Simulation summary

When NiRhGa2 (P4/mmm) is calculated with r2SCAN, the per-atom electron population of the occupied Ni(3d) states is 8.9, the occupied Ni 3d band centre relative to E_F is -2.27 eV, the per-atom electron population of the occupied Rh(4d) states is 8.4, the occupied Rh 4d band centre relative to E_F is -3.15 eV, the per-atom electron population of the occupied Ga(4s) states is 1.0 and the occupied Ga 4s band centre relative to E_F is -8.12 eV. When Zr7Ta (Fm-3m) is calculated with r2SCAN, the per-atom electron population of the occupied Zr(4d) states is 3.1, the occupied Zr 4d band centre relative to E_F is -1.50 eV, the per-atom electron population of the occupied Ta(5d) states is 4.0 and the occupied Ta 5d band centre relative to E_F is -1.42 eV.